Calculated properties

When ThCr2Si2-type Co2LaSi2 is calculated with r²SCAN, the G-modulus is 75 GPa and the tensile modulus is 184 GPa. When the La-Pt-In compound La4PtIn12 (Im-3m, no. 229) is calculated with r²SCAN, the G-modulus is 41 GPa and the tensile modulus is 101 GPa. When the Sr-Rh-Bi compound SrRhBi (Pnma, no. 62) is calculated with r2SCAN+rVV10, the G-modulus is 26 GPa and the tensile modulus is 68 GPa. We ran r²SCAN on the lanthanum osmium oxide La3Os2O10 (C2/m, no. 12) and found that its G-modulus is 57 GPa and its tensile modulus is 150 GPa. When Bi3Te2Se2 (C2/m) is calculated with r2SCAN+rVV10, the G-modulus is 10 GPa and the tensile modulus is 26 GPa. When Aurivillius-phase W2Bi2O9 (Pbcn, no. 60) is calculated with r2SCAN+rVV10, the G-modulus is 55 GPa and the tensile modulus is 134 GPa. We ran r²SCAN on MnLaCaSbO6 (Pc, no. 7) and found that its G-modulus is 64 GPa and its tensile modulus is 167 GPa. When CoIn4 (P4/mmm) is calculated with r2SCAN+rVV10, the G-modulus is 14 GPa and the tensile modulus is 40 GPa. We ran r²SCAN on the thallium bismuth telluride Tl3BiTe (P2_1/m, no. 11) and found that its G-modulus is 8 GPa and its tensile modulus is 20 GPa. We ran r²SCAN on Sc3SeS2 (Immm, no. 71) and found that its G-modulus is 54 GPa and its tensile modulus is 138 GPa. When the potassium copper oxide KCuO (I4/mmm, no. 139) is calculated with r2SCAN+U, the G-modulus is 15 GPa and the tensile modulus is 40 GPa. When AuGe2 (Pnnm) is calculated with r²SCAN, the G-modulus is 24 GPa and the tensile modulus is 66 GPa.